DFT results

Bi2O13P4 (space group No. 15), tin at the bismuth position (Sn_Bi) by r2SCAN with HSE06 band edges (remark: further charges may be stable) -> spectral width of the emission at T = 300 K (e⁻ capture, initial q = 0) 0.81 eV
(111)-oriented BaCu2O3 surface (space group No. 65), O-terminated, with Cu beneath by r2SCAN meta-GGA -> surface energy γ 0.65 J/m2
BaCa2MgO8Si2 (space group No. 147), oxygen vacancy (V_O), Wyckoff position 6g (0.12, 0.35, 0.68) by DD-RSH-CAM (remark: further charges may be stable) -> E(+2/0) - E_VBM 4.93 eV, E_CBM - E(+2/0) 3.88 eV, E(0/-2) - E_VBM 8.04 eV, E_CBM - E(0/-2) 0.77 eV
alpha-Al2O3 (space group No. 167), germanium–hydrogen defect pair (Ge_Al–H_i) by r2SCAN meta-GGA -> binding energy for Ge_Al^+1 + H_i^+1 → (Ge_Al-H_i)^+2 (positive means attraction) -0.43 eV, binding energy for Ge_Al^+1 + H_i^-1 → (Ge_Al-H_i)^0 (positive means attraction) 1.45 eV, binding energy for Ge_Al^0 + H_i^-1 → (Ge_Al-H_i)^-1 (positive means attraction) 1.60 eV, binding energy for Ge_Al^-1 + H_i^-1 → (Ge_Al-H_i)^-2 (positive means attraction) 0.82 eV
(102)-oriented O5Te2 surface (space group No. 4), TeO-terminated, with 3 O beneath by r2SCAN meta-GGA -> outward relaxation of surface Te atoms relative to the slab center 0.08 Å, outward relaxation of surface O atoms relative to the slab center 0.57 Å
Ca2CuFeO3Se (space group No. 129), neutral copper vacancy (V_Cu), at the Cu-rich extreme by r2SCAN meta-GGA (remark: Another defect let the crystal relax to a form that is 2 meV per atom lower, so the crystal is unstable at 0 K, and these numbers are for the undistorted form) -> E_form 0.01 eV
In2AsP (space group P-4m2), self-trapped hole by r2SCAN+rVV10 (remark: no self-trapped carrier was found) -> trapping energy E_trap 0.00 eV
monoclinic HfO2, indium–zirconium defect pair (In_Hf–Zr_Hf) by HSE06 hybrid DFT -> μ_spin(q = +1) 2 μB, μ_spin(q = 0) 1 μB, μ_spin(q = -1) 0 μB
CaN6 (space group No. 70), nitrogen vacancy (V_N), Wyckoff position 16g (0.12, 0.12, 0.5) by r2SCAN with HSE06 band edges -> E(+1/0) - E_VBM 3.49 eV, E_CBM - E(+1/0) 1.28 eV, E(0/-1) - E_VBM 4.52 eV, E_CBM - E(0/-1) 0.25 eV
MgB4O7 (space group Cmcm), (210) surface, ending in BO (out of B3O6) over BO, B2O5 (out of B3O6) and Mg, from the bulk band edges by HSE06 hybrid DFT -> ionization potential (IP) 8.03 eV
Be2MgTe3 (space group No. 9), lithium at the beryllium position (Li_Be), 4a site at x = 0.5, y = 0.24, z = 0.99, growth conditions giving the lowest defect formation energy by r2SCAN+rVV10 with HSE06 band edges -> formation energy at the VBM for charge state 0 1.20 eV, formation energy at the VBM for charge state -1 1.29 eV
(001)-oriented low-temperature tetragonal La2NiO4 surface, terminated by 2 O, with 2 La beneath, from the bulk band edges by r2SCAN+U -> electron affinity χ 1.02 eV
NaPbB5O9 (space group P21/c), Na vacancy by r2SCAN with HSE06 band edges (remark: further charges may be stable) -> zero-phonon energy for electron capture at a centre of charge 0 4.33 eV, reorganisation energy λ for electron capture by a centre of charge 0 1.43 eV, mean phonon energy of the q → q − 1 electron-capture transition with q = 0 110 meV, classical activation energy for non-radiative electron capture by a centre of charge 0 1.48 eV, peak photon energy emitted if electron capture by the 0 charge state is radiative 2.90 eV, spectral width of the emission at T = 300 K (e⁻ capture, initial q = 0) 0.94 eV
(110)-oriented CaO2 surface (space group No. 15), CaO-terminated, with 2 O beneath, from the bulk band edges by HSE06 hybrid DFT -> electron affinity χ 0.00 eV
Mg3WO6 (space group R-3), interstitial Mg by r2SCAN with HSE06 band edges (remark: further charges may be stable) -> E(+2/+1) - E_VBM 3.28 eV, E_CBM - E(+2/+1) 1.52 eV
Cd(CH4N2S)2(SCN)2·2H2O (space group No. 2), indium at the cadmium position (In_Cd) by r2SCAN+rVV10 with HSE06 band edges -> full width at half maximum of the emission band at 300 K for hole capture at charge 0 0.60 eV
CsRh5S8 (space group No. 12), neutral sulfur vacancy (V_S), Wyckoff position 4i (0.08, 0, 0.63), S-rich limit by r2SCAN meta-GGA -> E_form 2.06 eV
(001)-oriented BaFeO5Sr2 surface (space group No. 71), Sr-terminated, with O beneath by r2SCAN meta-GGA -> work function Φ 1.06 eV
(010)-oriented AuNaO14S4 surface (space group No. 14), O-terminated, with O, S and 2 O beneath by r2SCAN meta-GGA -> energy of occupied surface states above the valence band maximum 0.16 eV, azimuthally averaged tensile surface stress 0.1 N/m
Sc6TeO12 (space group R-3), Sc on Te's site by r2SCAN with HSE06 band edges -> no. of unpaired electrons for defect charge 0 1, no. of unpaired electrons for defect charge -1 0.00, no. of unpaired electrons for defect charge -2 1, no. of unpaired electrons for defect charge -3 0.00
Y3CuSiS7 (space group P63), Ho on Y's site by r2SCAN with HSE06 band edges -> unpaired electron count excluding 4f shells at charge +1 1, unpaired electron count excluding 4f shells at charge 0 0.00
InP, Al_i migration, q = +3 by HSE06 hybrid DFT -> barrier to long-range migration in three dimensions 1.69 eV
MgNa2O12Si5 pyroxene, aluminum at the silicon position (Al_Si), Wyck. 2f, x/a = 0.5, y/b = 0.85, z/c = 0.25 by r2SCAN with HSE06 band edges (remark: further charges may be stable) -> no. of unpaired electrons for defect charge 0 1, no. of unpaired electrons for defect charge -1 0.00
(11-20)-oriented Ba3MgO6Pt surface (space group No. 167), terminated by 2 Ba, with 2 O beneath, from the bulk band edges by r2SCAN meta-GGA -> ionization potential (IP) 2.88 eV
NbxTa1−xAl3 (x = 0.5) (space group No. 139), substitutionally disordered alloy by r2SCAN meta-GGA -> average Nb–Al nearest-neighbor distance 2.82 Å, average Ta–Al nearest-neighbor distance 2.82 Å
TeZn, lanthanum at the zinc position (La_Zn), defect formation energy minimized over growth conditions by r2SCAN+rVV10 with HSE06 band edges (remark: further charges may be stable) -> formation energy at the VBM for charge state +1 1.01 eV
(201)-oriented As2SSe2 surface (space group No. 12), Se-terminated, with S beneath by r2SCAN+rVV10 -> surface energy γ 0.20 J/m2
(210)-oriented cubic O8Ti3Zn2 surface, O-terminated, with Zn and TiO3 beneath by r2SCAN meta-GGA -> calculated band gap energy at the crystal face 2.57 eV
(0001)-oriented Al3C3Sc surface (space group No. 194), terminated by half a plane of Sc, with C beneath by r2SCAN meta-GGA -> outward relaxation of surface Sc atoms relative to the slab center -0.34 Å
ZnAs2 (space group P21/c), Te on As's site, site 4e at 0.39 0.58 0.72, in the growth that favours it most by r2SCAN with HSE06 band edges -> formation energy at the VBM for charge state +1 0.63 eV, formation energy at the VBM for charge state 0 1.19 eV, formation energy at the VBM for charge state -1 1.97 eV
CrPSe3 (space group P21/m), (001) surface, ending in PSe over 2 Se by r2SCAN+rVV10 -> cleavage energy per unit area 19.3 meV Å⁻², azimuthally averaged tensile surface stress 0.0 N/m
Al3BC3 (space group P63cm), C vacancy, site 6c at 0.33 0 0.02 by r2SCAN with HSE06 band edges (remark: further charges may be stable) -> full width at half maximum of the emission band at 300 K for hole capture at charge +1 0.38 eV